mBEEF predicts that Fe₃Mn₂Pd₃ (Pmmm, #47) (remark: not the ground state) has a magnetization M of 2.29 μB per atom.